Computed values

With r2SCAN+U, we obtain for orthorhombic CuNi₃O₆ (#65) a mean atomic volume of 9.2 Å³/atom.
With DFT-HSE06, we obtain for BaInMoF6 (P-3) a calculated electronic band gap of 2.76 eV.
Calculations on orthorhombic Sr₃La₃Si₄ (#38) with DFT-r2SCAN yield a bulk modulus B of 48 GPa.
Calculations on orthorhombic Ba₂PdS₃ (#71) with r2SCAN+rVV10 yield an average partial charge on barium by Bader partitioning of 1.46 e, an average partial charge on palladium by Bader partitioning of 0.31 e and an average partial charge on sulfur by Bader partitioning of -1.08 e.
Calculations on orthorhombic BiNbO₄ (#36) with r2SCAN shifted to the HSE06 gap yield a long-wavelength refractive index of 2.35, an electronic part of the relative permittivity (εel) of 5.52, an optical constant n at 589 nm of 2.45, a zero-frequency electronic birefringence Δn(0) of 0.079, a birefringence at a wavelength of 589 nm of 0.102 and an Abbe value of 19.
With DFT-r2SCAN, we obtain for tetragonal ScTiCu₄Al₂ (#141) (remark: metallic, and in good metals electrons carry most of the heat) a bulk-to-shear modulus ratio of 2.05, a longitudinal elastic wave velocity (vl) of 6.07 km s⁻¹, a transverse speed of sound of 3.30 km s⁻¹, an average sound velocity of 3.68 km s⁻¹, a Debye temperature TD of 456 K and a minimum lattice thermal conductivity of 1.2 W/(m K).
With DFT-r2SCAN, we obtain for cubic LaSc₃Fe (#221) a reflectance at 450 nm of 58 %, a reflectance at 550 nm of 58 %, a reflectance at 633 nm of 56 % and a reflectance at 650 nm of 55 %.
With DFT-r2SCAN, we obtain for tetragonal MgRh₂Al₂ (#127) an electric field gradient (EFG) Vzz at aluminum nuclei of -1.54 ×10²¹ V/m², an aluminum electric field gradient (EFG) asymmetry parameter of 0.08, a magnitude of CQ(Al) of 5.45 MHz and a frequency of the uppermost Al NQR line of 1.63 MHz.